First-principles data

Calculations on B2 ZnLu with r²SCAN+D3(BJ) yield a calculated VBM–CBM gap of 0.00 eV. With HSE06, we obtain for Lu3O4At in P4/mmm, tetragonal a calculated VBM–CBM gap of 2.66 eV. With HSE12s, we obtain for A15 Mo3Pt in Pm-3n a calculated VBM–CBM gap of 0.00 eV. As measured, it has a band gap of 0 eV (A15, a metal, no gap). Calculations on Cr2NiAu in P4/mmm (+2.4% uniaxial strain along [110]) with HSE06 yield a calculated VBM–CBM gap of 0.00 eV. Calculations on ceria (CeO2) in Fm-3m, cubic with HSEsol yield a calculated VBM–CBM gap of 3.70 eV. Experiment gives it a band gap of 3.19 eV. Calculations on HfAl2MgO6 in P-3m1, trigonal with B3PW91 yield a calculated VBM–CBM gap of 3.59 eV. Calculations on SnGeSeTe in R3m, rhombohedral with HSE06 yield a calculated VBM–CBM gap of 0.64 eV. With HSE06, we obtain for CdAg2SiS2Se2 in C2, monoclinic (-0.8% [010] uniaxial strain) a calculated VBM–CBM gap of 1.74 eV. With mBJ, we obtain for ZnCsAs3O6 in R3, rhombohedral a calculated VBM–CBM gap of 4.40 eV. With HSE06, we obtain for InCuPdTa in F-43m, cubic a calculated VBM–CBM gap of 0.00 eV. With SOGGA, we obtain for Co4FeNi5 in P4/mmm, tetragonal a calculated VBM–CBM gap of 0.00 eV. With mTASK, we obtain for 1T-WS2 a calculated VBM–CBM gap of 0.00 eV. When WS2 (P63/mmc) is measured, the band gap is 1.3 eV (single crystal, p-type).